First-principles data

crystal & symmetry & case & theory & remark & result \\
\hline
NiAl(110) surface carrying 8.7 adsorbed bromine atoms per nm², with no adsorbates beforehand & - & removal of one surface atom as NiBr2(g), 0.92 nm² surface cell & RPBE//r²SCAN+rVV10 & not checked against measurements; an upper bound & ΔE_removal at the most favorable site found, with any ligands drawn from the surface 2.37 eV \\
Sn on Zn's site with added H near the interface of amorphous Al2O3 on amorphous InGaZn4O7 & - & 0.3 Å into the amorphous InGaZn4O7 from interface 1 & r2SCAN meta-GGA & one site in one model; its depth differs with its charge; not checked against measurements & reaction energy for defect passivation using H2 molecules as source or sink of atoms, Fermi level at the middle of the amorphous InGaZn4O7 band gap (exothermic negative) -0.98 eV \\
CSi & P63mc & titanium substituting for silicon at a (0001) quadruple Shockley-type stacking fault, (4,4) in Zhdanov notation,, polytype: 4H, Zhdanov order: towards the Si face, charge: 0, reference: same defect at the cubic site in bulk & HSE06 on r²SCAN geometries (VASP) & not checked against measurements & relative defect energy ΔE at a hexagonal (h) site 0.9 Å from the fault mid-plane towards the anion-polar face 0.088 eV; E_site at d = 1.6 Å from the fault center (cation-face side, cubic layer) 0.008 eV \\
Ir & Fm-3m & Li migration by the vacancy mechanism, on Ir's site, paired with a vacancy of Ir & r2SCAN meta-GGA & - & lithium Bader net charge in the minimum-energy state 0.85 e; m_Li, lowest-energy state 0.0 μ_B; defect-induced volume change upon relaxation, lowest-energy state -7.8 Å3; closest Li-Ir contact in the lowest-energy structure 2.70 angstrom \\
the reaction Mo(EtCp)2* → Mo(cyclo[C(CH2CH2)CHCHCHCH])(EtCp)* + H* on Mo(110) & - & - & rev-vdW-DF2 & this method missed its lab check & activation barrier relative to the adsorbed reactant 0.75 eV \\
otherwise clean GaAs(110) & - & reaction H2(g) + CH3* → H* + CH4(g) (exchange with a surface group; the molecule's H atom bonds to the surface group's C atom, and the rest of the molecule stays on the surface) at a surface Ga atom, a neighbouring As bears H, 1.35 nm² cell & HSE06-D3(BJ)//r²SCAN+rVV10 & not checked against measurements & reactant adsorption energy (negative if bound) -0.12 eV; reaction energy from separated reactants to separated products 0.01 eV; pre-desorption reaction energy, from separated reactants to adsorbed products -0.25 eV; ΔE_des of the gaseous product 0.26 eV \\
[Mn(HO2)(H2O)5]⁺(aq) & - & octahedral, sextet, ligand bound by 1 O, protonated at O; ligand, in any protonation state: peroxide & ωB97M-V/SMD//B3LYP-D4 with no outer waters & - & Mn–O(ligand) Wiberg bond index 0.27; minimum manganese–water Wiberg bond index 0.13; highest WBI among the Mn–H2O bonds 0.14 \\
CaF2 & Fm-3m & interstitial N, with the pure elements as reservoirs & r²SCAN with HSE06 band edges & a lower state may be missing; not checked against measurements & formation energy for EF in the middle of the band gap 6.84 eV; stable charge state q at midgap EF 0.00 e \\
diamond cubic Si & Fd-3m & H(i)–Fe(i), charge +2, spin 3/2, about Cs symmetry, nucleus: Si with 4 Si at 2.34 to 2.36 Å, 4.54 Å from the atom with the most spin & HSE06 hybrid DFT & the isotropic part lacks core polarization & smallest-magnitude principal value of the ²⁹Si hyperfine tensor -1.94 MHz; median-magnitude eigenvalue of A(²⁹Si) -2.03 MHz; largest-magnitude principal value of the ²⁹Si hyperfine tensor -3.72 MHz \\
GaInO4Zn & R3m & Fe(Ga) defect & r2SCAN meta-GGA & - & QTAIM charge of the Fe atom with the defect in the +1 charge state 1.89 e; QTAIM charge of the Fe atom with the defect in the 0 charge state 1.83 e \\
monoclinic HfO2 & P21/c & Mg(Hf)–C(O), charge +1, at a 3-fold site of O, C1 symmetry, atom: the defect's C, with 2 O, 1 Mg and 2 Hf as neighbours & r2SCAN meta-GGA & - & largest eigenvalue of the on-site force-constant matrix (all other atoms held fixed) 32.0 eV/Å²; middle eigenvalue of the on-site force-constant matrix with all other atoms held fixed 16.8 eV/Å²; minimum principal value of the onsite force-constant tensor Φii (all other atoms clamped) 14.2 eV/Å² \\
WCl2⁺ + OH + 2e⁻ channel in electron ionization of gas-phase WCl2(OH) & - & - & CCSD(T)//ωB97X-D3(BJ) & not checked against measurements & thermochemical threshold Eth(0 K) 12.79 eV \\
isolated neutral Ne–Tl diatomic system & - & lowest state found, referenced to the free atoms & scalar-relativistic r²SCAN & not checked against measurements & interaction energy at a separation of 0.25 Å 7794.2 eV; interaction energy at a separation of 0.3 Å 5010.6 eV; interaction energy at a separation of 0.35 Å 3382.4 eV; interaction energy at a separation of 0.4 Å 2373.9 eV; interaction energy at a separation of 0.45 Å 1708.8 eV; interaction energy at a separation of 0.5 Å 1250.2 eV \\
reaction Ta(N(CH3)2)3(NH2)* + H* → Ta(N(CH3)2)2(NH2)* + HN(CH3)2* on N-terminated ε-TaN(10-11) & - & - & r²SCAN+rVV10//rev-vdW-DF2 & this method puts whole depositions too far uphill & energy change of the surface reaction, each species adsorbed on its own 0.49 eV \\
non-crystalline In–Ga–Zn oxide with [In]:[Ga]:[Zn] = 1:4:1 & - & H atom (neighbours Ga at 1.62 Å (which has 5 O), Ga at 2.19 Å (4 O); nearest O at 2.44 and 2.63 Å) at interstitial H (charge -1; as H on metal; nearest metals Ga at 1.6 Å, Ga at 2.2 Å, Ga at 3.2 Å, Ga at 3.3 Å and In at 3.4 Å) & LAK on r²SCAN geometries & such values missed their lab check, which had only other elements; a learned potential made the glass; usually not the lowest form at this charge; includes a lasting rearrangement of the glass & C_Q (e²qQ/h) of ²H 0.073 MHz; quadrupole asymmetry parameter η 0.05 \\
clean TiN (100) facet & - & reaction Ru(chd)(CO)3 → Ru(chd)(CO)2* + CO* (Ru(chd)(CO)3 = tricarbonyl(1,3-cyclohexadiene)ruthenium) at a full inhibitor layer of acetic acid (bound by AcOH → C2H3O2* + ½ H2; 5.6 per nm²), less one molecule per cell,, 1.78 nm² supercell & r²SCAN+rVV10 & not checked against measurements; its electronic state is in doubt & ΔE_rxn (separated reactants → adsorbed products) -0.26 eV \\
Si0.5Ge0.5(100)-(2×1) with its dimer atoms each bearing one H & - & etch step H(g) → H (on its neighbour Si), with the surface's Ge-Si parted (the first reaction of H• near the Ge-Si back bond of (*Si)2GeH2; once the site has reacted with 1 H2), at a site where one Si atom starts bonded to Si at 2.36, Ge at 2.38, Ge at 2.39, Ge at 2.40 Å, 1.22 nm² cell & r²SCAN+rVV10 & one random arrangement of the alloy & length of the newly formed Si-H bond in the product 1.51 angstrom \\
non-crystalline In–Ga–Zn oxide with [In]:[Ga]:[Zn] = 4:2:3 & - & In atom (bonded to 5 O at 2.09 to 2.24 Å), quenched structure 4, no defects & r²SCAN with semicore states & such values missed their lab check, which had only other elements; a learned potential made the glass & QCC C_Q for In-115 -247 MHz \\
the gas-phase dissociative ionization e⁻ + RhMeCl2 → RhMeCl⁺ + Cl + 2 e⁻ & - & - & r²SCAN-D4//ωB97X-D3(BJ) & not checked against measurements; a ground state's spin is unsure & thermochemical threshold Eth(0 K) 11.86 eV \\
baddeleyite (O2Zr) & - & migration of the Zn interstitial, path: the lowest for long-range travel within one plane, charge +2 & DFT (PBEsol) & a rival form or path lies close; not checked against measurements & lowest principal value of the elastic dipole difference, saddle point minus orientation-averaged ground state (positive = expansive) -4.9 eV; intermediate principal value of the saddle-point elastic dipole tensor relative to the orientation-averaged ground state (positive = expansive) 15.9 eV; largest principal value of the saddle-point elastic dipole tensor relative to the orientationally averaged ground-state dipole tensor (positive for lattice expansion) 19.5 eV \\
CoCp adsorbed on Si-terminated CoSi2(111) precovered with 2.0 Co(Cp) per nm² & - & surface cell area 1.49 nm² & optB88-vdW//rev-vdW-DF2 & the same calculation in rev-vdW-DF2 missed its lab check on clean surfaces & formation energy relative to Co(s), CH4(g) and H2(g) 4.55 eV \\
Ga2O3 (amorphous) & - & O atom (bonded to 3 Ga; 3.24 Å from the defect) at interstitial H (charge +1; as a hydroxyl; nearest metals Ga at 2.4 Å, Ga at 2.5 Å, Ga at 2.5 Å, Ga at 2.7 Å and Ga at 2.8 Å) & r2SCAN meta-GGA & not checked against measurements; a learned potential made the glass; without the cell's charged background, about 0.2 eV higher per unit of positive charge; with the core hole its sign may differ & initial-state chemical shift of the O 1s binding energy from its mean in the defect-free film 0.87 eV; initial-state O 1s core-level shift (CLS) from the same atom's binding energy in the pristine structure 0.13 eV \\
aniline adsorbed on hydroxylated wurtzite ZnO(10-10), with 3.0 terminal OH, 3.0 bridging OH and 3.0 H2O per nm² & - & molecular adsorbate, areal density 0.75 nm⁻² & rev-vdW-DF2//r²SCAN+rVV10 & not checked against measurements & adsorption energy, negative when adsorption is favourable -0.76 eV \\
LuNiGa & Pnma & r2SCAN structure, axes b < a < c & HSE06 hybrid DFT & - & mean Fermi velocity vF 5.41 ×10⁵ m/s \\
Ge-Cl bond breaking in Ge(OH)3-Cl (etchant: H3PO4, solvent: water) & - & associative pathway, 3 additional explicit waters, etchant concentration 1 mol/L & PBE0-D3(BJ)/SMD//B3LYP-D4 & this method missed its lab check & ΔGRC relative to isolated reactants (T = 25 °C) 9.4 kJ mol⁻¹; ΔG of TS1 for Ge-O bond formation at 25 °C with respect to the separate reactants 24.9 kJ mol⁻¹; relative Gibbs energy of intermediate 1 (adduct, 25 °C, separated reactants = 0) 5.2 kJ mol⁻¹; ΔG(separated reactants → TS2) at 25 °C (H transfer) 21.0 kJ mol⁻¹; Gibbs energy ΔG of the 2nd intermediate (addition complex) relative to the infinitely separated reactants at 25 °C 15.9 kJ mol⁻¹; ΔG(isolated reactants → TS3) at 25 °C with Ge-Cl bond breaking and H transfer in TS3 18.4 kJ mol⁻¹ \\
EtSH adsorbed on amorphous Al2O3 with 7.2 OH per nm² & - & molecular adsorbate, areal density 0.90 nm⁻² & ωB97M-V//r²SCAN+rVV10 & not checked against measurements; one small patch, and a learned potential made the glass; the surface is metastable, as it has a lower form & adsorption energy, negative when adsorption is favourable -0.86 eV \\
amorphous SiO2 bearing 2.1 O-bound trimethylsilyl (TMS) groups and 2.1 OH per square nanometer & - & band of the bend of OH bonded to Si (mixed with the motion of the slab's own bonds; Si-O stretch of OH bonded to Si; one mode per cell), cell area 1.5 nm² & r²SCAN+rVV10 & not checked against measurements; one small patch, and a learned potential made the glass & infrared band strength per cell for out-of-plane polarisation 2.6 km/mol \\
LuNiPb & P-62m & structure optimized with r2SCAN & r²SCAN + Boltzmann transport with a constant mean free path & this method missed its lab check; so anisotropic that a polycrystal's value can lie far from the mean & effective carrier density derived from the magnitude of the averaged Hall coefficient at 295 K 0.513 ×10²² cm⁻³; Hall mobility per nm of mean free path at 295 K 5.30 cm² V⁻¹ s⁻¹ \\
0.25 ML O(hcp)/Ru(0001)-(2×2) & - & C atom (bonded to F and 2 C, and to Ru of the surface; one of 2 alike) of intact adsorbed hexafluorobutadiene, θ = 0.99 nm⁻² & r²SCAN+rVV10 & at best metastable, as a reacted form is lower; a bond of the surface opens & interatomic distance between bonded C and F atoms 1.37 angstrom; min. C-C bond distance 1.43 angstrom; max. C-C bond distance 1.55 angstrom; bond length between adsorbate C and surface Ru 2.15 angstrom; perpendicular height above the outermost heavy atom of the adsorbate-free substrate 1.0 angstrom \\
gaseous Co(NH2NH)(CO)3 & - & - & ωB97X-D3(BJ) & - & dipole moment 3.96 D \\
pristine W(110) & - & reaction MoCl5 → MoCl4* + Cl* at a full inhibitor layer of butylamine (bound by BuNH2 → C4H10N* + ½ H2; 6.1 per nm²), 1.48 nm² supercell & optB88-vdW//r²SCAN+rVV10 & not checked against measurements; the top may be a constrained point on the way into the layer & TS energy relative to separated reactants 1.63 eV; ΔE‡ shift of the TS level by the inhibitor (inhibited − uninhibited, best site on each) 7.63 eV \\
aqueous-phase reaction of the [GeF4-F]⁻ anion with water to break the Ge-F bond & - & extra explicit H2O: 3, medium: pure water, mechanism: associative & PBE0-D3(BJ)/SMD//B3LYP-D4 & this method missed its lab check & ΔGRC relative to isolated reactants (T = 25 °C) 20.8 kJ mol⁻¹; ΔG of TS1 for Ge-O bond formation at 25 °C with respect to the separate reactants 31.6 kJ mol⁻¹; relative Gibbs energy of intermediate 1 (adduct, 25 °C, separated reactants = 0) -22.2 kJ mol⁻¹; Gibbs energy ΔG of the 2nd intermediate (addition complex) relative to the infinitely separated reactants at 25 °C -7.8 kJ mol⁻¹; ΔG(isolated reactants → TS3) at 25 °C with Ge-F bond breaking and H transfer in TS3 32.8 kJ mol⁻¹; free energy of the product complex with respect to the isolated reactants at 25 °C -0.8 kJ mol⁻¹ \\